We ran PET-OMAD-S (machine-learned potential) on Pb3S2Se (space group Immm) and found that its Hill shear modulus is 24.03 GPa, its E_Hill is 62.40 GPa, its Poisson's ratio (Hill) is 0.298, its polycrystalline longitudinal elastic wave velocity vl is 3.244 km s⁻¹, its vt (polycrystal) is 1.739 km s⁻¹ and its Debye temperature from elastic wave velocities is 193.6 K.
When a (100)-oriented Cd1 K1 Sb1 surface (space group P4/nmm) (9.6 Å film) is calculated with DFT (r2SCAN), the electron affinity χ is 2.50 eV.
When a (10-10)-oriented 2H-silicon carbide surface (16.1 Å film, hydrogen-capped) is calculated with HSE06@PBE, the electron affinity χ is 1.99 eV.
When a sheet of 1T-HfSe2 (space group P-3m1) (4 layers) is calculated with rev-vdW-DF2, the electron affinity χ is 5.30 eV.
When Pb1 Si5 Sn2 (space group Pm) is calculated with DFT (LDA), the E_form is 0.20 eV atom⁻¹.
We ran revPBE on a (111)-oriented antifluorite sodium telluride surface (12.3 Å film) and found that its electron affinity χ is 1.60 eV.
When a (100)-oriented Mo2 Ta1 surface (space group Fmmm) (9.5 Å film) is calculated with optB86b-vdW, the density of states within about 0.2 eV of the Fermi energy is 1.031 states/eV per atom.
When the (11-20) surface of HfMg (space group P-6m2) (4.6 Å film) is calculated with DFT (PBE), the average nearest-neighbour interatomic distance is 2.961 angstrom, the extent of the slab's atomic coordinates along the surface normal is 3.234 angstrom and the min. internuclear distance is 2.781 angstrom.
We ran DFT (PBEsol) on Cs1 F6 K1 Na1 Sc1 (space group Pmmm) and found that its calculated band gap Eg is 4.83 eV.
When lithium gallium telluride (space group P-4m2) is calculated with DFT (PBEsol), the a is 4.240 angstrom and the unit-cell parameter c is 6.470 angstrom.
When Br1 Cl1 Cs2 (space group Fm-3m) is calculated with DFT (PBEsol), the static dielectric constant κ is 8.6.
We ran DFT (LDA) on a sheet of ZrTiSn2S8 (space group P2) (1 layer) and found that its electron affinity χ is 5.94 eV.